Within r2SCAN on r2SCAN+rVV10 geometries, a surface Ir atom (bonded to 9 Ir, and to 2 C of the adsorbate; 1.1 Å below the adsorbate-free surface's top heavy atom; one of 2 alike) beside intact adsorbed benzene on Ir(111) slab with a p(2×2) array of O adatoms in threefold fcc positions (¼ monolayer) (θ = 0.98 nm⁻²) (remark: a bond of the surface opens) is found to have a Bader charge on Ir in the ground state of 0.07 e and a net Bader charge of the core-ionized iridium atom, core-hole charge included of -0.09 e.